V2PdN (space group P63/mmc) (constrained to the Ti2PdN lattice) was studied in PBEsol, where its resistivity from phonons at 300 K (in the basal plane) equals 18.35 μΩ cm, its resistivity from phonons at 300 K (along c) equals 28.33 μΩ cm, its electron-phonon coupling constant λ equals 0.356 and its electrons' mean free path at 300 K equals 5.032 nm.
Within r²SCAN, Si3Sn (space group Pm-3m) is found to have a mean Fermi velocity of 11.21 10⁵ m/s, a Drude plasma energy (mean over directions) of 13.25 eV and a resistivity times mean free path, ρλ (mean over directions) of 4.719 10⁻¹⁶ Ω m².
Y2Co4SiGeAs2 (space group Amm2) was studied in r²SCAN, where its net moment equals 0.30 μB per atom.
Within SOGGA, SrAuGe3 (space group I4mm) (constrained to the SrAuSn3 lattice) is found to have a calculated band gap of 0.00 eV.
ZrTe (space group P4/nmm) was studied in r²SCAN, where its elastic constant C44 equals 17.98 GPa, its Poisson's ratio (Hill average) equals 0.201, its longitudinal speed of sound in a polycrystal equals 3.437 km/s, its transverse speed of sound in a polycrystal equals 2.104 km/s and its elastic Debye temperature equals 232.2 K.
GaAl2PAs2 (space group P3m1) was studied in PBEsol, where its hole mass (harmonic mean over directions) equals 0.197 m_e, its shear modulus (Hill average) equals 42.84 GPa, its Young's modulus (Hill average) equals 108.2 GPa, its elastic constant C11 equals 141.7 GPa and its elastic constant C12 equals 48.07 GPa.
Na3VS3Se (space group R3m) (constrained to the Ag3VS3Se lattice) was studied in MACE-MPA-0 (machine-learned potential), where its lowest optical phonon at the zone centre (negative if imaginary) equals -81.40 cm⁻¹.
Within PET-OMAD-S (machine-learned potential), ordered In2P0.5Sb0.5Bi (space group P-4m2) is found to have a volume of 33.6 Å³ per atom.